{"formula": "Al", "sg": "No. 225", "case": "Cu-F pair (Cu on Al's site and F off-centre on a vacant Al site), 108-site supercell, pair separation 3.28 Å, lattice-site separation 3.99 Å, 2 common host neighbors, F coordinated by 3 Al", "xc": "r2SCAN meta-GGA", "change in relaxation volume upon pair formation [Å³]": 0.6, "greatest distance moved by a host atom [Å]": 0.16, "net Bader charge of copper [e]": -0.86, "d_min(Cu-Al) [Å]": 2.73, "Cu off-site displacement [Å]": 0.06, "net Bader charge of fluorine [e]": -1.05}